Compound	Symmetry	System	Theory	Result
C	Fd-3m	Ir on a lattice site, charge 0, spin 1/2, about C3v symmetry, nucleus: C with 4 C at 1.51 to 1.55 Å, 3.83 Å from the atom with the most spin, mean of 3 alike	HSE06	¹³C Fermi contact term a 35.8 MHz; ¹³C anisotropic hyperfine parameter b (A∥ = a + 2b) 2.77 MHz; atomic spin population (Voronoi partitioning) 0.025 electrons; local s-channel spin population (PAW-sphere projection) 0.005 electrons; local p-channel spin population (PAW-sphere projection) 0.013 electrons
4H-SiC	-	Hg substituting for Si, 4H polytype, charge -1, spin 1/2, on the hexagonal site of Si, about C1 symmetry, nucleus: C with 4 Si at 1.87 to 1.89 Å, 6.41 Å from the atom with the most spin	PBEsol on HSE06 geometries	¹³C Fermi contact term a 8.00 MHz; ¹³C anisotropic hyperfine parameter b (A∥ = a + 2b) 6.87 MHz; atomic spin population (Voronoi partitioning) 0.060 electrons